According to DFT-HSE06, O-site vacancy in 5:1 In:Zn amorphous oxide (cation atomic ratio) (174-atom sample no. 5, Fermi level at the conduction band minimum, against ½O2) (remark: a learned potential made the glass; not checked against measurements; corrected for the glass's own relaxation) has a ΔEf of the most stable configuration among the sites, q = +2 of 1.22 eV.

According to DFT-HSE06, hydrogen interstitial in low-density a-InGaZnO₄ with a density of 5.53 g cm⁻³ (168-atom sample no. 2, Fermi level at the conduction band minimum, against ½H2) (remark: a learned potential made the glass; not checked against measurements) has a ΔEf of the most stable configuration among the sites, q = +1 of -1.02 eV and a formation energy at the most stable site in charge state -1 (hydride only at charge -1) of 0.75 eV.

According to DFT-r2SCAN, interstitial hydrogen in amorphous indium gallium oxide (In:Ga = 3:1) (180-atom sample no. 7, Fermi level at the conduction band minimum, against ½H2) (remark: a learned potential made the glass; not checked against measurements) has a ΔEf of the most stable configuration among the sites, q = +1 of -1.39 eV and a formation energy at the most stable site in charge state -1 (hydride only at charge -1) of 1.17 eV.

At the DFT-r2SCAN level, H interstitial in amorphous In-Ga-Zn-O (In:Ga:Zn = 1:1:4) (156-atom sample no. 2, Fermi level at the conduction band minimum, against ½H2) (remark: a learned potential made the glass; not checked against measurements; the trap may ionise in a larger cell; includes a lasting rearrangement of the glass) shows a minimum formation energy across sites in the -1 charge state (O–H configuration with two electrons trapped nearby) of 0.52 eV.